Computed values

Task: estimate the HISS result for an N-vacancy–H complex near the interface of h-BN on a single MoS2 layer (1.8 Å into the h-BN from interface 1) (remark: one site in one model; a metastable level in HSE06; includes a wider rearrangement of the stack; its depth differs with its charge; the same calculation in HSE06 missed its lab check).
Answer: E(+2/+1) − Ev, 1L-MoS2 1.49 eV and E(+1/0) − Ev, 1L-MoS2 0.71 eV

Task: estimate the TASK result for O at an interstitial site near the interface between the MoS2 monolayer and its amorphous Al2O3 overlayer (2.1 Å into the amorphous Al2O3 layer from interface #1, charge-+2 geometry bonded to 1 Al + 1 O, charge--2 geometry bonded to 2 Al + 1 H) (remark: one site in one model; a metastable level in HSE06; the defect moves or rebonds away from this site; the same calculation in HSE06 missed its lab check).
Answer: E(0/-1) − Ev, 1L-MoS2 1.44 eV